We ran HISS on orthorhombic FeWV6 [Amm2, #38] (+1% biaxial strain parallel to (001)) and found that its electronic density of states near the Fermi level (within about 0.2 eV) is 0.658 states/eV per atom, its ΔE vs. the undeformed cell is 2.607 meV atom⁻¹ and its average in-plane stress (tensile positive) is 2.880 GPa. When monoclinic C6H18BGaO [P21/c, #14] (pressure: 0.5 GPa) is calculated with optB88-vdW, the hole effective mass (harmonic mean over directions) is 3.897 m_0.